* CsHfO2F in P4/mmm, tetragonal: r2SCAN+rVV10 magnetization M 0.00 μB per atom
* stannite Ag2ZnSiSe4: r2SCAN enthalpy of formation -0.44 eV/atom